[HSE06 on r2SCAN geometries] indium zinc oxide (amorphous, 1 In per 2 Zn), O atom (bonded to 5 Zn; 2.77 Å from the defect) at an O vacancy holding one H (charge +1; as H on metal; the missing O was bonded to 4 Zn; nearest metals Zn at 1.8 Å, Zn at 1.8 Å, Zn at 2.0 Å, Zn at 2.4 Å and Zn at 3.1 Å) (remark: such values missed their lab check; a learned potential made the glass): ¹⁷O QCC (C_Q) = -1.59 MHz
[r²SCAN] additional Ar atom in a-WSi2, in one cell, at the highest saddle of the easiest endless path, with nearby atoms Si 2.39, W 2.39, Si 2.80 Å away, without zero-point energy (remark: not checked against measurements; a site's energy may be too low, if the glass itself settled; a cell of the glass isn't fully settled; the settled glass's own saddles weren't calculated, which makes the barrier unsure; a most stable site has a host atom moved to another place, and a lower one may have been missed; the chain of hops may not join up in DFT; for H in metallic glasses such barriers are mostly above the measured ones; a learned potential made the glass): activation energy for diffusion Qd = 5.39 eV
[r2SCAN ΔSCF on r2SCAN+rVV10 geometries] InGaZnO4 (amorphous, 6.9 surface OH per nm²), C atom (bonded to 3 H and N; one of 6 alike) of intact adsorbed Ga(NMe2)3, coverage 0.86 per nm² (remark: its lab check passed, but had no case like this; one small patch, and a learned potential made the glass; the surface is metastable, as it has a lower form; a bond of the surface opens): EB(C 1s) (adsorbate-free surface E_vac = 0, calibrated to one experimental line) = 290.68 eV
[optB88-vdW//rev-vdW-DF2] *MoO2Br2 + *Si → *MoO2Br + *SiBr on MoSi2(110), tetragonal, Mo/Si-terminated (remark: the same calculation in rev-vdW-DF2 missed its lab check): activation energy Ea (reference: reactants adsorbed separately) = 0.86 eV
[r2SCAN+rVV10] bare NiSi(010), in the setting Pnma, whose b is the shortest axis, C atom (in C6H7; bonded to 3 C, and to Ni of the surface) of reacted Pt(MeCp)Me3 (split into C2H6Pt (on Ni and Si), C6H7 (on Ni and Si) and CH3 (on Si)), coverage 0.89 per nm² (remark: the thin slab distorts; the surface is metastable, as it has a lower form; other products may be lower): shortest C-C bond distance = 1.39 Å, longest C–C bond = 1.49 Å, bond length between adsorbate C and surface Ni = 2.33 Å, height above the topmost non-hydrogen atom of the adsorbate-free surface = 2.4 Å
[harmonic transition-state theory on rev-vdW-DF2] reaction Mo((CH3)3CN)2(N(CH3)2)2* → Mo((CH3)3CN)2(N(CH3)2)* + N(CH3)2* on Mo(110) precovered with 4.6 CO per nm², 1.75 nm² cell (remark: this method missed its lab check on clean surfaces' barriers; any barrier to entering the layer is left out; may be too fast, as any rise to the separated fragments isn't counted): log₁₀ of the reaction probability per gas-surface collision at 300 °C, without blocking by the layer = 0.0
[HSE06 + one-dimensional multiphonon theory] HZO (Pc, #7), Si_Hf, net spin 0 μB at charge 0 and 1 μB at charge -1, in a metastable form at charge 0 (remark: from an extrapolated curve; such values missed their lab check badly, and real capture can be far faster): electron capture cross section by direct multiphonon emission at 300 K for the defect in charge state 0 = 1.5e-18 cm², electron capture cross section by direct multiphonon emission at 150 K for the defect in charge state 0 = 2.9e-20 cm², electron capture cross section by direct multiphonon emission at 450 K for the defect in charge state 0 = 9.5e-18 cm², direct multiphonon rate coefficient for electron capture at T = 300 K into the defect with initial charge q = 0 = 1.3e-11 cm³/s, Ea of the electron capture cross section around 300 K, defect initially in charge state 0 = 0.13 eV
[LAK on r2SCAN geometries] amorphous In-Ga-Zn oxide (In:Ga:Zn = 2:1:1), O atom (bonded to 2 In and 1 Ga; 2.51 Å from the defect) at an O vacancy holding two H (charge 0; as two H on metals; the missing O was bonded to 1 In, 2 Ga and 1 Zn; nearest metals Ga at 1.7 Å, Zn at 1.8 Å, In at 2.2 Å, Ga at 3.1 Å and In at 3.7 Å) (remark: such values missed their lab check; a learned potential made the glass; the sign means little, as η is near 1): ¹⁷O QCC (C_Q) = -4.20 MHz